Computed values

According to DFT-PBE, PdPtCo2 (I4/mmm) has an intraband plasma frequency ωp (E ∥ c) of 6.058 eV, a ⟨ρλ⟩ (orientational average) of 6.882 10⁻¹⁶ Ω m², a ρ0λ within the basal plane of 6.734 10⁻¹⁶ Ω m² and a ρλ along the c-axis of 7.200 10⁻¹⁶ Ω m². At the DFT-PBE level, Nb2HfCN2 (I4mm) (with the lattice vectors of TiNb2CN2) (remark: doubtful) shows an intraband plasma frequency ωp (E ∥ c) of 2.794 eV and a ρλ along the c-axis of 35.62 10⁻¹⁶ Ω m². According to DFT-PBEsol, NiCo2Ir (P-6m2) has an intraband plasma frequency ωp (E ∥ c) of 4.551 eV, a ⟨ρλ⟩ (orientational average) of 6.518 10⁻¹⁶ Ω m², a ρ0λ within the basal plane of 6.085 10⁻¹⁶ Ω m² and a ρλ along the c-axis of 7.598 10⁻¹⁶ Ω m². At the PBE+D3(BJ) level, Hf2Se3Te (P3m1) (remark: doubtful) shows an intraband plasma frequency ωp (E ∥ c) of 0.585 eV and a ρλ along the c-axis of 430.8 10⁻¹⁶ Ω m². According to DFT-PBE, CuPtCo (I4mm) has an intraband plasma frequency ωp (E ∥ c) of 5.592 eV, a ⟨ρλ⟩ (orientational average) of 7.526 10⁻¹⁶ Ω m², a ρ0λ within the basal plane of 6.722 10⁻¹⁶ Ω m² and a ρλ along the c-axis of 9.893 10⁻¹⁶ Ω m². At the DFT-PBE level, AlNiCoTi (P4mm) shows an intraband plasma frequency ωp (E ∥ c) of 3.706 eV, a ⟨ρλ⟩ (orientational average) of 11.35 10⁻¹⁶ Ω m², a ρ0λ within the basal plane of 11.59 10⁻¹⁶ Ω m² and a ρλ along the c-axis of 10.91 10⁻¹⁶ Ω m². According to DFT-PBEsol, AlCoIr2 (P3m1) has an intraband plasma frequency ωp (E ∥ c) of 4.176 eV, a ⟨ρλ⟩ (orientational average) of 7.862 10⁻¹⁶ Ω m², a ρ0λ within the basal plane of 7.204 10⁻¹⁶ Ω m² and a ρλ along the c-axis of 9.620 10⁻¹⁶ Ω m². At the DFT-PBEsol level, Co2IrRu (P4/mmm) shows an intraband plasma frequency ωp (E ∥ c) of 7.506 eV, a ⟨ρλ⟩ (orientational average) of 4.428 10⁻¹⁶ Ω m², a ρ0λ within the basal plane of 4.520 10⁻¹⁶ Ω m² and a ρλ along the c-axis of 4.253 10⁻¹⁶ Ω m². According to DFT-PBE, Ni2Pt (I4/mmm) (with the lattice vectors of PtCu2) has an intraband plasma frequency ωp (E ∥ c) of 5.899 eV, a ⟨ρλ⟩ (orientational average) of 5.758 10⁻¹⁶ Ω m², a ρ0λ within the basal plane of 5.311 10⁻¹⁶ Ω m² and a ρλ along the c-axis of 6.924 10⁻¹⁶ Ω m². At the DFT-PBE level, Ni2PtPd (R-3m) shows an intraband plasma frequency ωp (E ∥ c) of 5.773 eV, a ⟨ρλ⟩ (orientational average) of 5.558 10⁻¹⁶ Ω m², a ρ0λ within the basal plane of 5.305 10⁻¹⁶ Ω m² and a ρλ along the c-axis of 6.145 10⁻¹⁶ Ω m². According to DFT-PBE, NiPdPtCo (P4mm) has an intraband plasma frequency ωp (E ∥ c) of 5.363 eV, a ⟨ρλ⟩ (orientational average) of 6.543 10⁻¹⁶ Ω m², a ρ0λ within the basal plane of 5.610 10⁻¹⁶ Ω m² and a ρλ along the c-axis of 9.806 10⁻¹⁶ Ω m². At the DFT-PBE level, PdCoFe2 (P-6m2) shows an intraband plasma frequency ωp (E ∥ c) of 4.554 eV, a ⟨ρλ⟩ (orientational average) of 7.484 10⁻¹⁶ Ω m², a ρ0λ within the basal plane of 6.114 10⁻¹⁶ Ω m² and a ρλ along the c-axis of 13.56 10⁻¹⁶ Ω m². According to DFT-PBE, CuCo (P3m1) has an intraband plasma frequency ωp (E ∥ c) of 5.521 eV, a ⟨ρλ⟩ (orientational average) of 8.164 10⁻¹⁶ Ω m², a ρ0λ within the basal plane of 7.029 10⁻¹⁶ Ω m² and a ρλ along the c-axis of 12.06 10⁻¹⁶ Ω m². At the DFT-PBE level, CrHfC2 (R-3m) shows an intraband plasma frequency ωp (E ∥ c) of 4.651 eV, a ⟨ρλ⟩ (orientational average) of 10.17 10⁻¹⁶ Ω m², a ρ0λ within the basal plane of 10.08 10⁻¹⁶ Ω m² and a ρλ along the c-axis of 10.35 10⁻¹⁶ Ω m². At the DFT-PBE level, PdCo (R-3m) shows an intraband plasma frequency ωp (E ∥ c) of 5.132 eV, a ⟨ρλ⟩ (orientational average) of 7.032 10⁻¹⁶ Ω m², a ρ0λ within the basal plane of 5.732 10⁻¹⁶ Ω m² and a ρλ along the c-axis of 12.87 10⁻¹⁶ Ω m². According to DFT-PBE, AgCo2Ir (P4/mmm) has an intraband plasma frequency ωp (E ∥ c) of 6.264 eV, a ⟨ρλ⟩ (orientational average) of 6.538 10⁻¹⁶ Ω m², a ρ0λ within the basal plane of 6.592 10⁻¹⁶ Ω m² and a ρλ along the c-axis of 6.433 10⁻¹⁶ Ω m². At the DFT-PBE level, CoFe2Mn (P-6m2) (remark: doubtful) shows an intraband plasma frequency ωp (E ∥ c) of 5.199 eV, a ⟨ρλ⟩ (orientational average) of 5.547 10⁻¹⁶ Ω m², a ρ0λ within the basal plane of 5.388 10⁻¹⁶ Ω m² and a ρλ along the c-axis of 5.893 10⁻¹⁶ Ω m². At the DFT-PBE level, Al2CoTi (R-3m) shows an intraband plasma frequency ωp (E ∥ c) of 4.127 eV, a ⟨ρλ⟩ (orientational average) of 8.626 10⁻¹⁶ Ω m², a ρ0λ within the basal plane of 8.807 10⁻¹⁶ Ω m² and a ρλ along the c-axis of 8.286 10⁻¹⁶ Ω m². At the DFT-PBE level, NiCo2Fe (P4mm) shows an intraband plasma frequency ωp (E ∥ c) of 5.567 eV, a ⟨ρλ⟩ (orientational average) of 7.228 10⁻¹⁶ Ω m², a ρ0λ within the basal plane of 6.261 10⁻¹⁶ Ω m² and a ρλ along the c-axis of 10.46 10⁻¹⁶ Ω m². At the DFT-PBE level, FeSb (P63/mmc) shows an intraband plasma frequency ωp (E ∥ c) of 4.068 eV, a ⟨ρλ⟩ (orientational average) of 10.21 10⁻¹⁶ Ω m², a ρ0λ within the basal plane of 9.388 10⁻¹⁶ Ω m² and a ρλ along the c-axis of 12.39 10⁻¹⁶ Ω m². At the DFT-PBE level, Co3Pd (P-6m2) shows an intraband plasma frequency ωp (E ∥ c) of 5.313 eV, a ⟨ρλ⟩ (orientational average) of 7.401 10⁻¹⁶ Ω m², a ρ0λ within the basal plane of 6.955 10⁻¹⁶ Ω m² and a ρλ along the c-axis of 8.491 10⁻¹⁶ Ω m².